amorphous Si3N4 with 4.3×10¹⁴ cm⁻² NH2 and 4.3×10¹⁴ cm⁻² NH, reaction [CH3O3S]* + MoO2Cl2 → Cl* + [CH3O3S]MoO2Cl at a full inhibitor layer of methanesulfonic acid (bound by MeSO3H + NH2* → CH3SO3* + NH3; 3.4 per nm²), 1.16 nm² cell, gas at 10 Pa / transition-state theory on optB88-vdW//r²SCAN+rVV10 (remark: not checked against measurements; from a constrained structure, not a true saddle; its edge-sharing tetrahedra may be unusually reactive; one patch of a glass that a learned potential made; the slab has a lower form; with estimated vibrations) / log₁₀ of the net reaction rate per surface site (s⁻¹) at 250 °C, side reactions ignored -16.3 / log₁₀ of the net reaction rate per surface site (s⁻¹) at 400 °C, side reactions ignored -12.8 / log₁₀ of the net reaction rate per surface site (s⁻¹) at 550 °C, side reactions ignored -10.6
amorphous Al2O3 surface with an OH density of 7.2 nm⁻², reaction O-[C4H12NSi]* + MoO2Br2 → O-MoOBr2(O[C4H12NSi])* at a full inhibitor layer of bis(dimethylamino)dimethylsilane (bound by SiMe2(NMe2)2 + H* → SiC4H12N* + C2H7N; 1.8 per nm²), less one molecule per cell,, 1.11 nm² cell, gas at 10 Pa / transition-state theory on HSE06-D3(BJ)//r²SCAN+rVV10 (remark: not checked against measurements; an unconfirmed saddle; one patch of a glass that a learned potential made; other bonds change too; the product can fall back, so it assumes a further step that takes 1 s; the slab has a lower form; with estimated vibrations) / log₁₀ of the net reaction rate per surface site (s⁻¹) at 250 °C, side reactions ignored -5.0 / log₁₀ of the net reaction rate per surface site (s⁻¹) at 400 °C, side reactions ignored -5.4 / log₁₀ of the net reaction rate per surface site (s⁻¹) at 550 °C, side reactions ignored -7.0
bare (0001) face of ruthenium, reaction AlMe3 → AlMe2* + Me* (AlMe3 = trimethylaluminium) at a full inhibitor layer of (dimethylamino)trimethylsilane (bound by SiMe3(NMe2) → SiC5H14N* + ½ H2; 1.9 per nm²), less one molecule per cell,, 1.57 nm² cell, gas at 10 Pa / transition-state theory on rev-vdW-DF2//r²SCAN+rVV10 (remark: not checked against measurements; from a constrained structure, not a true saddle; the product can fall back, so it assumes a further step that takes 1 s; with estimated vibrations) / log₁₀ of the net reaction rate per surface site (s⁻¹) at 150 °C, side reactions ignored 4.1 / log₁₀ of the net reaction rate per surface site (s⁻¹) at 250 °C, side reactions ignored 3.4 / log₁₀ of the net reaction rate per surface site (s⁻¹) at 350 °C, side reactions ignored 1.5
amorphous HfO2 surface with an OH density of 6.7 nm⁻², reaction O-[C3H9Si]* + Hf(MeCp)2Me(OMe) → O-Hf(MeCp)2(OMe)* + [C3H9Si]Me (Hf(MeCp)2Me(OMe) = methoxo(methyl)bis(methylcyclopentadienyl)hafnium) at a full inhibitor layer of (dimethylamino)trimethylsilane (bound by SiMe3(NMe2) + H* → SiC3H9* + C2H7N; 2.5 per nm²), 1.19 nm² cell, gas at 10 Pa / transition-state theory on r²SCAN+rVV10 (remark: not checked against measurements; a higher saddle may lie on the way; a spectator ligand has slipped on or left its metal; an unconfirmed saddle; one patch of a glass that a learned potential made; with estimated vibrations) / log₁₀ of the net reaction rate per surface site (s⁻¹) at 150 °C, side reactions ignored -38.7 / log₁₀ of the net reaction rate per surface site (s⁻¹) at 250 °C, side reactions ignored -32.1 / log₁₀ of the net reaction rate per surface site (s⁻¹) at 350 °C, side reactions ignored -27.6
model native oxide of Mo: a-MoO3, 4.1 OH nm⁻², reaction Hf(NMe2)4 → Hf(NMe2)3* + NMe2* (Hf(NMe2)4 = tetrakis(dimethylamido)hafnium) at a full inhibitor layer of acetic acid (bound by AcOH + OH* → C2H3O2* + H2O; 4.1 per nm²), 1.46 nm² cell, gas at 10 Pa / transition-state theory on HSE06-D3(BJ)//r²SCAN+rVV10 (remark: not checked against measurements; a lower path may exist; a structure isn't fully relaxed; from a constrained structure, not a true saddle; includes a rearrangement of the surface; one patch of a glass that a learned potential made; other bonds change too; the product can fall back, so it assumes a further step that takes 1 s; the reference layer relaxed to a lower form; with estimated vibrations) / log₁₀ of the net reaction rate per surface site (s⁻¹) at 150 °C, side reactions ignored -9.3 / log₁₀ of the net reaction rate per surface site (s⁻¹) at 250 °C, side reactions ignored -9.0 / log₁₀ of the net reaction rate per surface site (s⁻¹) at 350 °C, side reactions ignored -10.1
bare W(110), reaction Hf(NMe2)4 → C8H23HfN4* + H* (by C-H scission; Hf(NMe2)4 = tetrakis(dimethylamido)hafnium) at a full inhibitor layer of acetylacetone (enol) (bound by Hacac → C5H7O2* + ½ H2; 2.7 per nm²), 1.48 nm² cell, gas at 10 Pa / transition-state theory on optB88-vdW//r²SCAN+rVV10 (remark: not checked against measurements; a product has no bond to the surface, and might desorb; an unconfirmed saddle; assumes that the H is carried off; with estimated vibrations) / log₁₀ of the net reaction rate per surface site (s⁻¹) at 150 °C, side reactions ignored -16.5 / log₁₀ of the net reaction rate per surface site (s⁻¹) at 250 °C, side reactions ignored -14.7 / log₁₀ of the net reaction rate per surface site (s⁻¹) at 350 °C, side reactions ignored -13.4
amorphous SiO2 surface with an OH density of 4.1 nm⁻², reaction O-[C6H15Si]* + Ru(EtCp)2 → O-Ru(EtCp)* + [C6H15Si]EtCp (Ru(EtCp)2 = bis(ethylcyclopentadienyl)ruthenium) at a full inhibitor layer of butyl(dimethylamino)dimethylsilane (bound by SiMe2(nBu)(NMe2) + H* → SiC6H15* + C2H7N; 2.1 per nm²), 1.45 nm² cell, gas at 10 Pa / transition-state theory on rev-vdW-DF2//r²SCAN+rVV10 (remark: not checked against measurements; from a constrained structure, not a true saddle; one patch of a glass that a learned potential made; the final products' energy is unknown; the slab has a lower form; with estimated vibrations) / log₁₀ of the net reaction rate per surface site (s⁻¹) at 150 °C, side reactions ignored -47.3 / log₁₀ of the net reaction rate per surface site (s⁻¹) at 250 °C, side reactions ignored -38.9 / log₁₀ of the net reaction rate per surface site (s⁻¹) at 350 °C, side reactions ignored -33.2
bare (110) face of molybdenum, reaction MoCl5 → MoCl4* + Cl* at a full inhibitor layer of benzotriazole (bound by benzotriazole → C6H5N3*; 2.0 per nm²), 1.54 nm² cell, gas at 10 Pa / transition-state theory on r²SCAN+rVV10 (remark: not checked against measurements; an upper limit; the inhibitors move aside, over an unknown barrier; with estimated vibrations) / log₁₀ of the net reaction rate per surface site (s⁻¹) at 250 °C, side reactions ignored 4.1 / log₁₀ of the net reaction rate per surface site (s⁻¹) at 400 °C, side reactions ignored 4.1 / log₁₀ of the net reaction rate per surface site (s⁻¹) at 550 °C, side reactions ignored 4.0
bare (0001) face of cobalt, reaction Hf(NMe2)4 → Hf(NMe2)3* + NMe2* (Hf(NMe2)4 = tetrakis(dimethylamido)hafnium) at a full inhibitor layer of butanethiol (bound by BuSH → C4H9S* + ½ H2; 6.1 per nm²), less one molecule per cell,, 1.47 nm² cell, gas at 10 Pa / transition-state theory on optB88-vdW//r²SCAN+rVV10 (remark: not checked against measurements; a structure isn't fully relaxed; a surface atom is drawn up, over an unknown barrier; from a constrained structure, not a true saddle; the final products' energy is unknown; with estimated vibrations) / log₁₀ of the net reaction rate per surface site (s⁻¹) at 150 °C, side reactions ignored -52.8 / log₁₀ of the net reaction rate per surface site (s⁻¹) at 250 °C, side reactions ignored -43.8 / log₁₀ of the net reaction rate per surface site (s⁻¹) at 350 °C, side reactions ignored -37.6
amorphous WO3 with 4.1 OH per nm² (a model of tungsten's native oxide), reaction O-H* + MoCl5 → O-MoCl4* + HCl at a full inhibitor layer of (dimethylamino)trimethylsilane (bound by SiMe3(NMe2) + H* → SiC3H9* + C2H7N; 2.7 per nm²), less one molecule per cell,, 1.46 nm² cell, gas at 10 Pa / transition-state theory on r²SCAN+rVV10 (remark: not checked against measurements; a product has no bond to the surface, and might desorb; a surface atom is drawn up, over an unknown barrier; from a constrained structure, not a true saddle; may be too low, as electrons probably enter the slab's coarsely sampled conduction band; one patch of a glass that a learned potential made; with estimated vibrations) / log₁₀ of the net reaction rate per surface site (s⁻¹) at 250 °C, side reactions ignored -6.7 / log₁₀ of the net reaction rate per surface site (s⁻¹) at 400 °C, side reactions ignored -5.3 / log₁₀ of the net reaction rate per surface site (s⁻¹) at 550 °C, side reactions ignored -4.3
bare (111) face of copper, reaction [C8H17S]* + HfCp(NMe2)3 → NMe2* + [C8H17S]Hf(C5H5)(NMe2)2 (HfCp(NMe2)3 = (cyclopentadienyl)tris(dimethylamido)hafnium) at a full inhibitor layer of 1-octanethiol (bound by OctSH → C8H17S* + ½ H2; 6.1 per nm²), 1.48 nm² cell, gas at 10 Pa / transition-state theory on optB88-vdW//r²SCAN+rVV10 (remark: not checked against measurements; a surface atom is drawn up, over an unknown barrier; an inhibitor lifts off the surface, over an unknown barrier; from a constrained structure, not a true saddle; the final products' energy is unknown; with estimated vibrations) / log₁₀ of the net reaction rate per surface site (s⁻¹) at 150 °C, side reactions ignored -48.6 / log₁₀ of the net reaction rate per surface site (s⁻¹) at 250 °C, side reactions ignored -39.8 / log₁₀ of the net reaction rate per surface site (s⁻¹) at 350 °C, side reactions ignored -33.8
clean TiN(100) surface, reaction MoO2Cl2 → MoO2Cl* + Cl* at a full inhibitor layer of 1,2,4-triazole (bound by triazole → C2H2N3* + ½ H2; 5.6 per nm²), less one molecule per cell,, 1.78 nm² cell, gas at 10 Pa / transition-state theory on r²SCAN+rVV10 (remark: not checked against measurements; its electronic state is in doubt; the product can fall back, so it assumes a further step that takes 1 s; with estimated vibrations) / log₁₀ of the net reaction rate per surface site (s⁻¹) at 250 °C, side reactions ignored -1.5 / log₁₀ of the net reaction rate per surface site (s⁻¹) at 400 °C, side reactions ignored -1.5 / log₁₀ of the net reaction rate per surface site (s⁻¹) at 550 °C, side reactions ignored -3.7